| Formula | Symmetry | Functional | Remark | Total magnetic moment per atom [μB per atom] |
|---|---|---|---|---|
| KNaBaO2 | P21/m | r2SCAN+rVV10 | - | 0.00 |
| Sc5Hf2B13 | Pm | r2SCAN | - | 0.00 |
| gallium arsenide (GaAs) | - | r2SCAN+rVV10 | - | 0.00 |
| LiZr2N3 | P3112 | r2SCAN | - | 0.00 |
| Pd(SeO3)2 | P21/c | r2SCAN+rVV10 | - | 0.00 |
| OsPd12Pt12Cu7 | Pm-3m | revTPSS | - | 0.00 |
| half-Heusler ScRhTe | - | r2SCANh | - | 0.00 |
| Hf2TaMoC4 | R-3m | r2SCAN | - | 0.00 |
| GaAl(NH3)Se3 | P21 | rev-vdW-DF2 | - | 0.00 |
| NiGa4N5 | P-4m2 | r2SCAN | - | 0.00 |
| PdPt5 | P-3m1 | r2SCAN | the magnetic order is undecided | 0.27 |
| indium antimonate (InSbO4) | I41md | r2SCAN+rVV10 | - | 0.00 |
| Ni3Ru2Al6 | Immm | LDA | - | 0.00 |
| Li3Zr12O8N8 | R-3m | r2SCAN | - | 0.00 |
| CuZnAl2Si3BN8 | Pc | HSE06 | - | 0.00 |
| Y4ZrNi25 | Cmmm | r2SCAN | - | 0.31 |
| LaAg2In | Fm-3m | PBEsol | - | 0.00 |
| Mg31Zn8RuO40 | P4/mmm | r2SCAN | - | 0.00 |
| WRe | Cmme | r2SCAN | - | 0.00 |
| Li3In3SiTe4Se4 | Pc | r2SCAN+rVV10 | - | 0.00 |
| Rb2MgAlGe2 | P-4m2 | PBEsol | - | 0.00 |
| Mg6Pd5HfBr36 | P321 | HSEsol | - | 0.00 |
| TaRh6In5 | R3m | r2SCAN | - | 0.00 |
| ScAl3O6 | R3 | r2SCAN | - | 0.00 |
| Ni3Al4O9 | P-1 | r2SCAN | - | 0.00 |
| AgAuSe | C2/m | r2SCAN | - | 0.00 |
| Mn2Fe2NiBi4 | C2/m | r2SCAN | - | 1.47 |
| V5B12 | C2/m | r2SCAN | - | 0.00 |
| Ba4InC6H4 | P-3m1 | r2SCAN+rVV10 | the magnetic order is undecided | 0.03 |
| W7Zn | C2/m | r2SCAN | - | 0.00 |
| MnNb11As2Te14 | Pm | r2SCAN | - | 0.12 |
| InMoO4 | P-3m1 | r2SCAN | - | 0.00 |